[SCAN] O₆SnSrTi₂ (No. 38): electron effective mass = 0.90 mₑ